DFT results

[HSE06 + one-dimensional multiphonon theory] h-boron nitride (space group P6_3/mmc, #194), point defect N_B, total magnetic moment 0 μB for q = +2 and 1 μB for q = +1 (remark: the repulsion is overstated; such values missed their lab check badly, and real capture can be far faster): hole-capture cross section of the +1 charge state at 300 K, direct multiphonon process = 7.1e-22 cm², hole-capture cross section of the +1 charge state at 150 K, direct multiphonon process = 1.1e-23 cm², hole-capture cross section of the +1 charge state at 450 K, direct multiphonon process = 4.9e-21 cm², nonradiative hole capture coefficient at 300 K, direct multiphonon emission, for a centre initially in charge state +1 = 5.3e-15 cm³/s, thermal activation energy of σp near 300 K, hole capture by the defect in charge state +1 = 0.13 eV
[r²SCAN + one-dimensional multiphonon theory with HSE06 coupling] zircon-type hafnium(IV) silicate, point defect B_Si, total magnetic moment 1 μB for q = 0 and 0 μB for q = -1 (remark: from an extrapolated curve; near or past the s-wave limit, so it only shows fast capture; such values missed their lab check badly, and real capture can be far faster): hole-capture cross section of the -1 charge state at 300 K, direct multiphonon process = 5.2e-13 cm²
[HISS + one-dimensional multiphonon theory with HSE06 coupling] indium gallium zinc oxide (space group P2/m, #10), Sn_In–N_O, ordered-cation model, In site coordinated by 6 O at 2.19 Å on average and O site by 3 In and 1 Zn at 2.12 Å on average, total magnetization 2 μB (q = +2) and 1 μB (q = +1), q = +1 in a metastable geometry (remark: one charge is never the lowest (negative U); the pair isn't bound at some charges; from an extrapolated curve; other routes probably dominate; depends on where the coupling is taken; such values missed their lab check badly, and real capture can be far faster): electron trapping cross-section at 300 K, direct multiphonon mechanism, trap charge +2 before capture = 2.9e-21 cm²
[DD-r²SCAN + one-dimensional multiphonon theory with HSE06 coupling] monoclinic gallium sesquioxide, V_Ga–Zr_Ga, Ga sites with 4 O ligands, mean bond length 1.84 Å, and 4 O ligands, mean bond length 1.84 Å, net spin moment 1 μB when the charge is -1 and 0 μB when it is -2, metastable geometry at charge -1 (remark: it has rearranged away from the named sites; one charge is never the lowest (negative U); the host also self-traps holes; from an extrapolated curve; such values missed their lab check badly, and real capture can be far faster): hole-capture cross section of the -2 charge state at 300 K, direct multiphonon process = 1.2e-15 cm²
[r²SCAN + one-dimensional multiphonon theory with HSE06 coupling] ordered Hf0.5Zr0.5O2 (space group Pc, #7), point defect Ti_Hf, total magnetic moment 2 μB for q = +2 and 1 μB for q = +1 (remark: the same atoms are lower as another defect; one charge would lose its carrier to a band; the host also self-traps holes; from an extrapolated curve; such values missed their lab check badly, and real capture can be far faster): hole-capture cross section of the +1 charge state at 300 K, direct multiphonon process = 2.2e-22 cm²
[DD-r²SCAN + one-dimensional multiphonon theory with HSE06 coupling] monoclinic hafnium(IV) oxide (space group P2_1/c, #14), V_O–Al_Hf, O site type: 4 × Hf at mean 2.20 Å, spin polarization 0 μB at q = -1 and 1 μB at q = -2 (remark: the pair isn't bound at some charges; from an extrapolated curve; such values missed their lab check badly, and real capture can be far faster): electron trapping cross-section at 300 K, direct multiphonon mechanism, trap charge -1 before capture = 5.7e-17 cm²
[HISS + one-dimensional multiphonon theory with HSE06 coupling] bixbyite diindium trioxide, point defect Os_In, In site type: 6 × O at mean 2.18 Å, spin polarization 3 μB at q = +2 and 2 μB at q = +1 (remark: near or past the s-wave limit, so it only shows fast capture; depends on where the coupling is taken; such values missed their lab check badly, and real capture can be far faster): electron trapping cross-section at 300 K, direct multiphonon mechanism, trap charge +2 before capture = 1.9e-13 cm²
[r²SCAN + one-dimensional multiphonon theory with HSE06 coupling] 4H-carborundum (space group P6_3mc, #186), Si_C–Mg_Si, on the quasi-cubic site of C and the quasi-cubic site of Si, net spin 1 μB at charge -1 and 0 μB at charge -2 (remark: the pair isn't bound at some charges; depends on where the coupling is taken; such values missed their lab check badly, and real capture can be far faster): electron trapping cross-section at 300 K, direct multiphonon mechanism, trap charge -1 before capture = 3.4e-19 cm²
[HSE06 + one-dimensional multiphonon theory] gallium mononitride, H_i–S_N, μ_tot(q = +1) = 1 μB, μ_tot(q = 0) = 0 μB, q = +1 in a metastable atomic configuration (remark: one charge is never the lowest (negative U); the pair isn't bound at some charges; other routes probably dominate; such values missed their lab check badly, and real capture can be far faster): electron trapping cross-section at 300 K, direct multiphonon mechanism, trap charge +1 before capture = 9.8e-15 cm², electron trapping cross-section at 150 K, direct multiphonon mechanism, trap charge +1 before capture = 7.9e-15 cm², electron trapping cross-section at 450 K, direct multiphonon mechanism, trap charge +1 before capture = 1.4e-14 cm², Cn (300 K, direct multiphonon capture, defect charge q = +1 before capture) = 2.6e-07 cm³/s, thermal activation energy of σn near 300 K, electron capture at q = +1 = 0.02 eV
[HSE06 + one-dimensional multiphonon theory] α-aluminum(III) oxide, H_i–Ga_Al, μ_tot(q = +1) = 0 μB, μ_tot(q = 0) = 1 μB, q = +1 in a metastable atomic configuration (remark: one charge is never the lowest (negative U); the carrier changes its orbital on the way; one vibration describes it poorly; from an extrapolated curve; other routes probably dominate; such values missed their lab check badly, and real capture can be far faster): electron trapping cross-section at 300 K, direct multiphonon mechanism, trap charge +1 before capture = 4.8e-19 cm², electron trapping cross-section at 150 K, direct multiphonon mechanism, trap charge +1 before capture = 8.3e-19 cm², electron trapping cross-section at 450 K, direct multiphonon mechanism, trap charge +1 before capture = 6.3e-19 cm², Cn (300 K, direct multiphonon capture, defect charge q = +1 before capture) = 9.1e-12 cm³/s, thermal activation energy of σn near 300 K, electron capture at q = +1 = 0.00 eV
[r²SCAN + one-dimensional multiphonon theory with HSE06 coupling] gallium monoarsenide, V_Ga–Be_Ga, μ_tot(q = 0) = 0 μB, μ_tot(q = -1) = 1 μB, q = -1 in a metastable atomic configuration (remark: the same atoms are lower as another defect; the spin is unsure; may be a broken-symmetry spin state; from an extrapolated curve; near or past the s-wave limit, so it only shows fast capture; such values missed their lab check badly, and real capture can be far faster): hole-capture cross section of the -1 charge state at 300 K, direct multiphonon process = 2.6e-13 cm²
[r²SCAN + one-dimensional multiphonon theory with HSE06 coupling] elemental silicon, C_i–Al_Si, μ_tot(q = 0) = 1 μB, μ_tot(q = -1) = 0 μB, q = -1 in a metastable atomic configuration (remark: such values missed their lab check badly, and real capture can be far faster): electron trapping cross-section at 300 K, direct multiphonon mechanism, trap charge 0 before capture = 7.6e-15 cm²
[r²SCAN + one-dimensional multiphonon theory with HSE06 coupling] rutile (titanium(IV) oxide), point defect Hg_Ti, total magnetic moment 1 μB for q = -1 and 0 μB for q = -2 (remark: one charge is never the lowest (negative U); depends on the cell's size; such values missed their lab check badly, and real capture can be far faster): electron trapping cross-section at 300 K, direct multiphonon mechanism, trap charge -1 before capture = 2.4e-20 cm²
[DD-r²SCAN + one-dimensional multiphonon theory with HSE06 coupling] zinc-blende GaP (space group F-43m), Ag on Ga's site, net spin 1 μB at charge -1 and 0 μB at charge -2 (remark: from an extrapolated curve; other routes probably dominate; such values missed their lab check badly, and real capture can be far faster): hole-capture cross section of the -2 charge state at 300 K, direct multiphonon process = 1.8e-24 cm²
[r²SCAN + one-dimensional multiphonon theory with HSE06 coupling] beta-trisilicon tetranitride, H_i–V_Si, total magnetic moment 1 μB for q = -2 and 0 μB for q = -3 (remark: one charge is never the lowest (negative U); from an extrapolated curve; other routes probably dominate; such values missed their lab check badly, and real capture can be far faster): hole-capture cross section of the -3 charge state at 300 K, direct multiphonon process = 1.2e-19 cm²
[HISS + one-dimensional multiphonon theory with HSE06 coupling] sinoite (disilicon dinitride oxide), point defect Cr_Si, total magnetic moment 3 μB for q = -3 and 4 μB for q = -4 (remark: one charge is never the lowest (negative U); the same atoms are lower as another defect; the spin is unsure; an unsure charge correction; the repulsion is overstated; such values missed their lab check badly, and real capture can be far faster): electron trapping cross-section at 300 K, direct multiphonon mechanism, trap charge -3 before capture = 1.8e-23 cm²